At the r2SCAN level, Mn on Al's site at the As core of the 90° Shockley partial in AlAs (aluminium arsenide) (F4̄3m) (Burgers vector 1/6⟨112⟩, line along ⟨110⟩, glide plane (111), core structure: glide set, with the double-period reconstruction, one defect per 16.1 Å of line) shows a Mn nearest-neighbour distance at the dislocation core (q = -1) of 2.52 Å, a Löwdin Q(Mn), core site, charge state -1 of 1.09 e, a Hirshfeld μ(Mn), core site, charge state -1 of 4.41 μB, a distance of the lowest-energy site from the dislocation core centre, charge state -1 of 0.8 Å and a ΔV/V (Voronoi) of its most favorable site in the clean core (q = -1) of 2.6 %.